DFT results

crystal & space group & system & theory & remark & result \\
\hline
Rh$_2$Co$_3$ & I4/mmm & - & MVS & - & magnetic moment 1.47 μB per atom \\
ordered TiSe$_{0.25}$S$_{0.75}$Te & Cm & - & r2SCAN+D3(BJ) & - & formation energy -1.16 eV per atom \\
Bi$_2$TeI & R-3m & - & SevenNet-l3i5+D3(BJ) (machine-learned potential) & - & volume 36.7 Å³ per atom \\
ordered Zn$_{0.5}$Hg$_{0.5}$S$_{0.25}$Se$_{0.75}$ & P3m1 & biaxially strained by +2.4% in the (0001) plane & GAM & - & energy relative to the unstrained cell 6.950 meV/atom; mean in-plane stress, positive in tension 1.739 GPa \\
alpha-diplatinum silicide & - & - & HSE06 & - & density of states within about 0.2 eV of the Fermi level 0.205 states/eV per atom; mean Fermi velocity 12.61 10⁵ m/s \\
YTaN2O & Ima2 & - & r2SCAN & - & volume 12.4 Å³ per atom \\
MgHCl & P6$_3$/mmc & biaxially strained by +1.5% in the (11-20) plane & PBEsol & - & volume 19.9 Å³ per atom \\
ScHf4Tl5 & P4/mmm & - & PET-OMat-S (machine-learned potential) & - & bulk modulus 82 GPa \\
ZrCrGe & I4/mmm & cell parameters taken from ZrVGe & BEEF-vdW & - & magnetic moment 0.07 μB per atom \\
Ba$_2$LaSbO$_6$ & P4/mmm & cell parameters taken from Ba$_2$TlSbO$_6$ & HSE06 & - & calculated band gap 0.00 eV \\
ordered NbSn$_{1.5}$Ge$_{0.5}$ & Fdd2 & under uniaxial strain of +1.2% in the [001] direction & PBEsol & - & volume 20.9 Å³ per atom \\
In$_5$As$_3$S$_3$ & Pmm2 & biaxially strained by +2.4% in the (010) plane & HSE06 & - & volume 29.8 Å³ per atom \\
PdPtB & P2/m & - & r2SCAN & - & volume 12.9 Å³ per atom \\
rhombohedral Na2PdI6 & No. 148 & - & HSE06+D3(BJ) & - & formation energy -1.02 eV per atom \\
CoNiAl$_2$ & Fm-3m & - & PET-OMat-S (machine-learned potential) & - & formation energy -0.60 eV per atom \\
FeB-type zirconium monogermanide & - & at p = 4 GPa & PBEsol & - & volume 17.8 Å³ per atom \\
RbScGaF$_7$ & Amm2 & under uniaxial strain of -1.2% in the [001] direction & WC & - & calculated band gap 4.77 eV \\
Ag$_2$SbOF$_5$ & Imm2 & - & DD-PBE0 & - & calculated band gap 5.42 eV \\
RbCr5S8 & C2/m & +1.5% biaxial strain in the (001) plane, other dimensions held & HSE06 & - & magnetic moment 1.07 μB per atom \\
Cs6TaNbSe8 & P-43m & - & PBEsol & - & volume 39.5 Å³ per atom \\
YCuSi & P4/nmm & at p = 6 GPa & TM & - & density of states within about 0.2 eV of the Fermi level 0.391 states/eV per atom \\
MoRh$_3$Al$_2$ & P4/mmm & under uniaxial strain of +1.5% in the [001] direction, other dimensions fixed & r2SCAN & doubtful: the average over energy may be far from the value at the Fermi level itself, and can even change the other way & density of states within about 0.2 eV of the Fermi level 0.386 states/eV per atom \\
C$_8$H$_6$N$_2$O$_2$S$_4$ & P-1 & - & PBEsol & doubtful: it includes the strain energy of another functional's geometry & formation energy -0.18 eV per atom \\
Fe$_2$Ga$_2$O$_5$ & P-3m1 & - & rVV10 & - & elastic constant C13 63.76 GPa; elastic constant C33 103.3 GPa; elastic constant C44 41.03 GPa; largest spin moment on one atom 3.601 μB; Poisson's ratio (Hill average) 0.314 \\
ordered Mg$_{0.75}$Cd$_{0.25}$O & R-3m & - & r2SCAN & - & electron effective mass 0.43 electron masses \\
Al$_4$Fe$_2$IrRh & P4/mmm & - & r2SCAN & - & density of states within about 0.2 eV of the Fermi level 0.555 states/eV per atom \\
Ce$_2$O$_2$Cl$_5$ & Cmmm & - & MACE-MPA-0 (machine-learned potential) & - & shear modulus (Hill average) 13.94 GPa; Young's modulus (Hill average) 35.70 GPa; Poisson's ratio (Hill average) 0.280; longitudinal speed of sound in a polycrystal 3.795 km/s; transverse speed of sound in a polycrystal 2.097 km/s; elastic Debye temperature 227.8 K \\
Ti$_3$Pd$_5$ & P4/mmm & - & HSE06 & - & volume 15.3 Å³ per atom \\
barium selenide (BaSe) & P6$_3$/mmc & - & r2SCAN & - & electron effective mass 0.55 electron masses \\
MnSnSe4 & P2/m & spins parallel & r2SCAN+rVV10 & - & volume 24.1 Å³ per atom \\
sulfur trioxide (SO$_3$) & P2$_1$/c & under uniaxial strain of -2% in the [001] direction & LDA & - & calculated band gap 5.62 eV \\
Zn$_2$GaMg & Pmma & - & MACE-MPA-0 (machine-learned potential) & - & formation energy -0.06 eV per atom \\